H-terminated Si(111) (one H per surface Si atom), etch step (*Si)GeH3 + HF(g) + H2O(g) → *SiH + GeH3F(g) + H2O(g) (HF breaking the last Ge-Si back bond, with H2O as the proton's relay), 1.15 nm² supercell / HSE06-D3(BJ)//r2SCAN+rVV10 (remark: not checked against measurements) / coadsorption energy E_coads of both reactant molecules (negative = bound) -0.68 eV / reaction energy from separated reactants to separated products 0.21 eV / energy of reaction from infinitely separated reactants to surface-bound products prior to desorption -0.33 eV / E_des (both gaseous products together) 0.54 eV
α-cristobalite SiO2(101) with 4.9 Q3 silanols per nm², etch step (*O)2(*S)SiF + HF(g) + H2O(g) → (*O)(*S)SiF2 + *OH + H2O(g) (HF breaking the Si-O back bond, with H2O as the proton's relay; S in place of one of the site's O neighbours), surface unit cell of 1.63 nm² / ωB97M-V//r2SCAN+rVV10 (remark: not checked against measurements) / coadsorption energy of the two molecules before reaction (negative = bound) -1.13 eV / reaction energy from the separated reactants to the separated products 0.10 eV / energy of the separated products relative to the separated reactants, at the most favourable site found -0.29 eV / energy change from the separated reactants to the products as adsorbed, desorption not included -0.29 eV
β-Si3N4(0001) with 6.0 × 10¹⁴ NH2/cm² and 6.0 × 10¹⁴ NH/cm², etch step (*N)2(*NH)SiH + HF(g) + H2O(g) → (*N)2(*NH)SiF + H2(g) + H2O(g) (HF replacing H, with H2O as the proton's relay), 1.50 nm² supercell / r2SCAN+rVV10 (remark: not checked against measurements) / coadsorption energy E_coads of both reactant molecules (negative = bound) -1.35 eV / reaction energy from separated reactants to separated products -1.63 eV / energy of reaction from infinitely separated reactants to surface-bound products prior to desorption -2.15 eV / E_des (both gaseous products together) 0.52 eV